First-principles data

Q: What does PBE0 give for a neutral Li vacancy (6-fold site) in Li3As in P6/mmm (32-atom cell) (remark: doubtful)?
A: The total spin moment per cell is 0.000 μ_B and the maximum local spin moment is 0.000 μ_B.

Q: What does DFT (PBEsol) give for substitutional C on the N site in alpha-LiH2N (with 12.5% carbon)?
A: The calculated HOMO-LUMO energy gap ΔEHL is 1.291 eV.

Q: What does DFT (PBE) give for GaVC2(11-20) in No. 186 (8.2 Å slab)?
A: The ionization potential is 4.4 eV.

Task: estimate the DFT (PBEsol) result for substitutional As on the O site (site 4 of 6) in La3YO6 in No. 156 (site fraction 1/18).
Answer: total spin moment per cell 1 μ_B and maximum local spin moment 0.357 μ_B

Task: estimate the DFT (PBE) result for Zn2SO(010) in No. 8 (10.4 Å slab).
Answer: ionization potential 6.1 eV

Task: estimate the DFT-LDA result for InAlO3 in No. 12 (remark: doubtful: it includes the strain energy of another functional's geometry).
Answer: formation energy per atom -2.6 eV atom⁻¹

Task: estimate the DFT (PBEsol) result for RuSn2(101) in No. 140 (4.2 Å slab).
Answer: γ_surf 1.1 J m-2

Q: What does DFT-LDA give for Mg2CdZnO4 in No. 6?
A: The formation energy per atom is -2.2 eV atom⁻¹.

Task: estimate the DFT (PBE) result for Fe3Co2Pd(100) in No. 65 (6.0 Å slab).
Answer: net magnetic moment μ 2.2 μB per atom

Task: estimate the HSEsol result for TiNbO4 in No. 119.
Answer: calculated energy gap 0.0 eV

Q: What does DFT-LDA give for a neutral B interstitial in half-Heusler MgCuSn (24-atom cell, chemical potentials of the pure elements) (remark: doubtful: it includes the strain energy of another functional's geometry)?
A: The defect formation enthalpy ΔHf is 2.8 eV.

Task: estimate the DFT (PBE) result for a neutral H interstitial in GaAl2N3 in No. 71 (30-atom cell, chemical potentials of the pure elements).
Answer: defect formation enthalpy ΔHf 3.5 eV